According to DFT (PBEsol), Hf3TiC2Te2 (P-3m1) has a density of states within about 0.4 eV of the Fermi level of 0.264 states/eV per atom.
According to r2SCAN meta-GGA, Co2 Sn5 Y4 (No. 12) (-1% isotropic strain within the (010) plane) has a density of states within about 0.4 eV of the Fermi level of 0.586 states/eV per atom, an energy relative to the unstrained cell of 2.184 meV/atom and a mean in-plane stress, positive in tension of -1.569 GPa.
At the HSEsol level, Ca1 Fe1 P2 Rh1 (No. 5) shows a density of states within about 0.4 eV of the Fermi level of 0.212 states/eV per atom.
At the r2SCAN meta-GGA level, B4 In2 P1 Sb5 (No. 156) shows a density of states within about 0.4 eV of the Fermi level of 0.310 states/eV per atom.
At the r2SCAN meta-GGA level, Sr8Ir4CoPt3 (R3m) shows a density of states within about 0.4 eV of the Fermi level of 0.595 states/eV per atom, a spin polarisation near the Fermi level of -11.88 % and a largest spin moment on one atom of 1.817 μB.
At the DFT-LDA level, Sc8AsPBi6 (Immm) shows a density of states within about 0.4 eV of the Fermi level of 0.282 states/eV per atom.
At the DFT (PBEsol) level, Ga3 N2 Y3 Zn2 (No. 166) (at the lattice parameters of Y₃Sc₃Zn₂N₂) shows a density of states within about 0.4 eV of the Fermi level of 0.575 states/eV per atom.
At the DFT-LDA level, B1 Nb1 (No. 62) shows a density of states within about 0.4 eV of the Fermi level of 0.239 states/eV per atom.
According to r2SCAN meta-GGA, Co2 Ni1 Ti3 (No. 15) has a density of states within about 0.4 eV of the Fermi level of 0.619 states/eV per atom.
According to DFT (PBEsol), Cu9 Ge1 In2 (No. 123) (under biaxial strain of +2% in the (110) plane, other dimensions fixed) has a density of states within about 0.4 eV of the Fermi level of 0.317 states/eV per atom, an energy relative to the unstrained cell of 8.990 meV/atom and a mean in-plane stress, positive in tension of 5.539 GPa.
At the DFT (PBEsol) level, Co2 Cr1 Mn1 Zr2 (No. 63) (+1.5% isotropic strain within the (100) plane) (remark: doubtful) shows a density of states within about 0.4 eV of the Fermi level of 1.218 states/eV per atom, a spin polarisation near the Fermi level of -7.37 %, a largest spin moment on one atom of 1.667 μB, an energy relative to the unstrained cell of 6.683 meV/atom and a mean in-plane stress, positive in tension of 5.066 GPa.
At the HSE06 hybrid DFT level, Sn3Zn3Se5Te (P4mm) shows a density of states within about 0.4 eV of the Fermi level of 0.131 states/eV per atom.
At the r2SCAN meta-GGA level, Ni1 Si1 V1 (No. 62) (ε = +2.4% along [001], all other strain components zero) shows a density of states within about 0.4 eV of the Fermi level of 0.735 states/eV per atom, an energy relative to the unstrained cell of 7.010 meV/atom and a uniaxial stress, positive in tension of 7.697 GPa.
At the r2SCAN meta-GGA level, ordered GaP₀.₅As₀.₅ (No. 164) shows a density of states within about 0.4 eV of the Fermi level of 0.348 states/eV per atom.
According to DFT-LDA, Cu2 Ir1 Mn3 Si6 (No. 12) has a density of states within about 0.4 eV of the Fermi level of 0.540 states/eV per atom.
At the r2SCAN+rVV10 level, Al1 B5 N3 Sb3 (No. 38) (at the lattice parameters of AlB₅N₃As₃) (remark: doubtful) shows a density of states within about 0.4 eV of the Fermi level of 0.236 states/eV per atom.
At the AM05 level, Al6 Cu1 Ni2 Pt3 (No. 65) (-2.25% isotropic strain within the (001) plane) shows a density of states within about 0.4 eV of the Fermi level of 0.367 states/eV per atom.
According to TASK, Br2 I2 Se3 W2 (No. 1) has a density of states within about 0.4 eV of the Fermi level of 0.429 states/eV per atom.
According to DFT-LDA, S6 Sn1 Ta1 V1 (No. 163) has a density of states within about 0.4 eV of the Fermi level of 0.506 states/eV per atom, a spin polarisation near the Fermi level of 44.79 % and a largest spin moment on one atom of 0.845 μB.
According to rSCAN, N2 V1 Zr1 (No. 156) (under biaxial strain of +2% in the (0001) plane, other dimensions fixed) has a density of states within about 0.4 eV of the Fermi level of 0.601 states/eV per atom.
According to vdW-DF-cx, Pt1 Se1 Te1 (No. 164) has a density of states within about 0.4 eV of the Fermi level of 0.371 states/eV per atom.
According to r2SCAN meta-GGA, Co1 Fe1 Pt4 (No. 11) has a density of states within about 0.4 eV of the Fermi level of 0.816 states/eV per atom, a spin polarisation near the Fermi level of -35.41 % and a largest spin moment on one atom of 3.423 μB.
At the mBEEF level, Ag1 Hf1 Pt6 (No. 38) shows a density of states within about 0.4 eV of the Fermi level of 0.761 states/eV per atom.
At the DFT (PBEsol) level, HfZr3Co4Pd4In4 (P-43m) (on the lattice of HfZr3Co4Ni4In4) shows a density of states within about 0.4 eV of the Fermi level of 0.721 states/eV per atom, a spin polarisation near the Fermi level of -9.35 % and a largest spin moment on one atom of 0.594 μB.